DFT results

compound & symmetry & case & theory & remark & result & experimental value \\
\hline
CuIn & R-3m & at 20 GPa & DFT (PBEsol) & - & cell volume per atom 14.9 A^3/atom & - \\
AlY$_2$InN$_4$ & No. 156 & P3m1 order with 20% unlike pairs & MACE-MPA-0 (machine-learned potential) & - & formation energy -0.96 eV/atom & - \\
HfZn$_4$SiO$_8$ & No. 82 & - & MACE-MPA-0 (machine-learned potential) & - & cell volume per atom 12.9 A^3/atom & - \\
Mn4SeTe3 & P4mm & -0.5% biaxial strain in the (001) plane & DFT-LDA & - & maximum spin magnetic moment on a single atom 3.355 Bohr magnetons & - \\
tungsten mononitride & No. 186 & - & r²SCAN+rVV10 & - & DOS within ~0.2 eV of E$_F$ 0.648 states/eV per atom & - \\
Pb3S2Se & Immm & - & AM05 & - & calculated energy gap 0.24 eV & - \\
VTaO$_5$ & No. 10 & - & DFT (PBEsol) & doubtful & electron effective mass m* 0.57 m_e & - \\
titanium orthosilicate & No. 91 & - & r2SCAN meta-GGA & doubtful & electron effective mass m* 2.49 m_e & - \\
SnGaFe$_6$ & No. 187 & spins ferromagnetic & DFT (PBEsol) & - & formation energy -0.05 eV/atom & - \\
NbTaN$_2$ & No. 156 & at 2.5 GPa & r²SCAN+rVV10 & - & calculated energy gap 0.00 eV & - \\
VTi$_3$O$_6$ & No. 6 & +2% uniaxial strain along [010] & DFT (PBEsol) & - & longest center-to-vertex distance in the O coordination polyhedron 2.144 angstrom; mean strain normal to the load axis -0.495 % & - \\
WSSe & - & nanosheet, +1% biaxial strain in its plane & HSE06@PBE & - & calculated direct band gap 2.178 eV & - \\
cobalt monoboride & No. 62 & -1% uniaxial strain along [100] & DFT (PBEsol) & - & E$_{strain}$ 0.703 meV per atom; tension-positive uniaxial stress -3.177 GPa & - \\
InGa4PSb4 & R3m & +3% biaxial strain in the (10-10) plane & vdW-DF-cx & - & DOS within ~0.2 eV of E$_F$ 0.078 states/eV per atom & - \\
Co3NiSi8 & R-3m & - & DFT (PBEsol) & - & formation energy -0.57 eV/atom & - \\
NbLa$_3$O$_7$ & No. 63 & -2.4% uniaxial strain along [100] & DFT (PBEsol) & - & calculated energy gap 2.95 eV & unstrained NbLa3O7 (phase not stated): band gap = 3.9 eV (powder) \\
PdIr$_2$ & No. 139 & - & SCAN & - & cell volume per atom 14.0 A^3/atom & - \\
zincblende cadmium(II) selenide & No. 216 & at 4 GPa & GW (G0W0@PBE) & - & calculated energy gap 1.44 eV & CdSe (zincblende, F-43m) at ambient pressure: band gap = 1.7 eV (300 K) \\
dicesium tin hexaiodide double perovskite & - & - & r2SCAN meta-GGA & - & formation energy -1.24 eV/atom & - \\
Hf$_4$S$_4$Te$_3$Se & - & nanosheet & DFT (PBEsol) & - & calculated energy gap 0.00 eV & - \\
TiPtSi & Pnma & -3% biaxial strain in the (001) plane & PET-MAD-S 1.6 (machine-learned potential) & - & E$_{strain}$ 25.52 meV per atom; average of the two in-plane principal stresses (tension taken as positive) -9.486 GPa & - \\
Cr$_2$AgK$_3$O$_8$ & No. 164 & - & PET-OMat-S+D3(BJ) (machine-learned potential) & - & compression modulus 36 GPa & - \\
VTiCN & No. 160 & - & PET-OMat-S (machine-learned potential) & - & formation energy -1.05 eV/atom & - \\
trigonal Ge2SbAlS5 & P3m1, trigonal & - & MACE-MPA-0 (machine-learned potential) & doubtful: it includes the strain energy of another functional's geometry & formation energy -0.39 eV/atom & - \\